Ta₃CoN (P-1, triclinic) / r2SCAN / average volume per atom 14 Å³/atom